Simulation summary

Within RPBE, Ti on the Si site at the (011) twin boundary in MnP-type NiSi (Γ = 1/0.66 atoms/nm²) (remark: not checked against measurements) is found to have a segregation energy from a substitutional site in bulk NiSi (negative if bound) (most stable site) of 0.05 eV.